Simulation summary

| Crystal | Symmetry | Method | Result |
|---|---|---|---|
| GdLu₃S₆ (gadolinium lutetium sulfide) | P2₁/m, monoclinic | r2SCAN meta-GGA | closest Lu–S contact distance 2.60 Å; closest Gd–S contact distance 2.82 Å |
| intermetallic BaIn₆ | Cmcm, orthorhombic | r2SCAN meta-GGA | shortest In–In distance 2.86 Å; closest Ba–In contact distance 3.70 Å |
| K2TiPoS2 | Cmcm | r²SCAN+rVV10 | closest Ti–S contact distance 2.39 Å; closest Ti–Po contact distance 2.67 Å; closest K–S contact distance 3.22 Å |
| intermetallic LaTa₂Co₉ | R3̄m, rhombohedral | r2SCAN meta-GGA | shortest Co–Co distance 2.36 Å; closest Ta–Co contact distance 2.77 Å; closest La–Co contact distance 2.80 Å |
| intermetallic Ti₂ZnSn | I4/mmm, tetragonal | r2SCAN meta-GGA | shortest Ti–Ti distance 2.87 Å; closest Zn–Sn contact distance 2.87 Å |
| ScTiGe (scandium titanium germanide) | P6̄2m, hexagonal | r2SCAN meta-GGA | closest Ti–Ge contact distance 2.64 Å; closest Sc–Ge contact distance 2.88 Å |
| Tm₅Ge₃C | P6₃/mcm, hexagonal | r2SCAN meta-GGA | closest Tm–C contact distance 2.42 Å; closest Tm–Ge contact distance 2.96 Å |
| CaLa₇Sc₈O₂₄ (calcium lanthanum scandium oxide) | Pm, monoclinic | r2SCAN meta-GGA | closest Sc–O contact distance 2.08 Å; closest Ca–O contact distance 2.36 Å; closest La–O contact distance 2.38 Å |
| intermetallic Sr₂PdZn₅ | Cmcm, orthorhombic | r2SCAN meta-GGA | shortest Zn–Zn distance 2.51 Å; closest Pd–Zn contact distance 2.59 Å; closest Sr–Pd contact distance 3.16 Å; closest Sr–Zn contact distance 3.19 Å |
| intermetallic Pd₅PtCu₂ | Pbam, orthorhombic | r2SCAN meta-GGA | closest Pd–Cu contact distance 2.71 Å; closest Pd–Pt contact distance 2.71 Å |
| BaPdGaAl | R3m | r2SCAN meta-GGA | closest Pd–Al contact distance 2.55 Å; closest Pd–Ga contact distance 2.59 Å; closest Ba–Ga contact distance 3.52 Å |
| intermetallic LaIr₄Zn₈ | I4/mmm, tetragonal | r2SCAN meta-GGA | closest Ir–Zn contact distance 2.57 Å; shortest Zn–Zn distance 2.68 Å; closest La–Zn contact distance 2.94 Å |
| YIrO₄ (yttrium iridium oxide) | P2₁/c, monoclinic | r2SCAN meta-GGA | closest Ir–O contact distance 1.91 Å; closest Y–O contact distance 2.18 Å |
| intermetallic Ru₅ZnAl₆ | Immm, orthorhombic | r2SCAN meta-GGA | closest Ru–Al contact distance 2.50 Å; closest Zn–Al contact distance 2.70 Å |
| Ti₆Sn₂As (titanium tin arsenide) | P6̄2m, hexagonal | r2SCAN meta-GGA | closest Ti–As contact distance 2.52 Å; closest Ti–Sn contact distance 2.76 Å |
| intermetallic Sr₂RhCu₃ | Fmmm, orthorhombic | r2SCAN meta-GGA | shortest Cu–Cu distance 2.40 Å; closest Rh–Cu contact distance 2.43 Å; closest Sr–Rh contact distance 3.20 Å; closest Sr–Cu contact distance 3.23 Å |
| La₆Mg₂₃Se (lanthanum magnesium selenide) | Fm3̄m, cubic | r2SCAN meta-GGA | shortest Mg–Mg distance 2.99 Å; closest La–Se contact distance 3.05 Å |
| Pt₉Sn₂Sb (platinum tin antimonide) | P4/mmm, tetragonal | r2SCAN meta-GGA | closest Pt–Sn contact distance 2.83 Å; shortest Pt–Pt distance 2.84 Å; closest Pt–Sb contact distance 2.85 Å |
| intermetallic SrIrIn₃Ga | Pmma, orthorhombic | r2SCAN meta-GGA | closest Ir–In contact distance 2.59 Å; closest Ir–Ga contact distance 2.67 Å; closest Sr–Ga contact distance 3.30 Å |
| CsLaFeS₃ (cesium lanthanum iron sulfide) | P2₁/m, monoclinic | r²SCAN+rVV10 | closest Fe–S contact distance 2.28 Å; closest La–S contact distance 2.85 Å; closest Cs–S contact distance 3.51 Å |
| V₃FeN (vanadium iron nitride) | Cmcm, orthorhombic | r2SCAN meta-GGA | closest V–N contact distance 1.99 Å; closest V–Fe contact distance 2.41 Å |
| KCe₂Br₈ (potassium cerium bromide) | P1̄, triclinic | r²SCAN+U | closest Ce–Br contact distance 2.92 Å; closest K–Br contact distance 3.41 Å |
| intermetallic Cu₆Zn₅In | Cmmm, orthorhombic | r2SCAN meta-GGA | closest Cu–Zn contact distance 2.49 Å; closest Cu–In contact distance 2.65 Å |
| Ni12CuB5 | Immm | r2SCAN meta-GGA | shortest B–B distance 1.78 Å; closest Ni–B contact distance 1.96 Å; closest Ni–Cu contact distance 2.38 Å |
| intermetallic LiVIrGa | F4̄3m, cubic | r2SCAN meta-GGA | closest Li–Ga contact distance 2.57 Å; closest Li–V contact distance 2.57 Å; closest V–Ir contact distance 2.57 Å |
| LiAcW₂O₈ (lithium actinium tungsten oxide) | P1̄, triclinic | r2SCAN meta-GGA | closest W–O contact distance 1.75 Å; closest Li–O contact distance 1.96 Å; closest Ac–O contact distance 2.53 Å |
| Dy3Se4 | I-43d | r2SCAN meta-GGA | closest Dy–Se contact distance 2.88 Å |
| CaRhCuGe2 | I-4m2 | r2SCAN meta-GGA | closest Cu–Ge contact distance 2.44 Å; closest Rh–Ge contact distance 2.44 Å; closest Ca–Ge contact distance 3.19 Å |
| Y₂HfAs₃ (yttrium hafnium arsenide) | I4/mmm, tetragonal | r2SCAN meta-GGA | closest Hf–As contact distance 2.72 Å; closest Y–As contact distance 2.83 Å |
| Ca₃Pd₇Sb₄ (calcium palladium antimonide) | C2/m, monoclinic | r2SCAN meta-GGA | closest Pd–Sb contact distance 2.62 Å; closest Ca–Sb contact distance 3.08 Å; closest Ca–Pd contact distance 3.10 Å |
| intermetallic ScTiRhIr | F4̄3m, cubic | r2SCAN meta-GGA | closest Sc–Ir contact distance 2.73 Å; closest Sc–Rh contact distance 2.73 Å; closest Ti–Rh contact distance 2.73 Å |
| Yb2Pd2Cd | P4/mbm | r2SCAN meta-GGA | shortest Pd–Pd distance 2.81 Å; closest Yb–Pd contact distance 2.86 Å; closest Pd–Cd contact distance 2.95 Å |